Simulation summary

## Zr2AlIn (space group I4/mmm)
HSE06 results
DOS within ~0.2 eV of EF: 0.508 states/eV per atom
average Fermi velocity: 5.745 10⁵ m/s

## HfS (space group P63/mmc)
SCAN+rVV10 results
DOS within ~0.2 eV of EF: 0.268 states/eV per atom
average Fermi velocity: 5.478 10⁵ m/s

## tetragonal GaCaBa (space group P4/nmm, No. 129)
vdW-DF-cx results
DOS within ~0.2 eV of EF: 0.686 states/eV per atom

## rhombohedral InSbTe3 (space group R3m, No. 160), +4.5% shear, axes [1-100] and [0001]
optB88-vdW results
DOS within ~0.2 eV of EF: 0.122 states/eV per atom
total energy per atom referenced to zero strain: 1.016 meV per atom
shear stress component: 0.236 GPa